Computed values

When titanium adatom on a free-standing trigonal-prismatic (2H) WSe2 monolayer is calculated with HSE06 (remark: the same atoms are lower as another defect; not checked against measurements), the binding energy of the free neutral atom to the sheet (positive if bound) is 0.93 eV.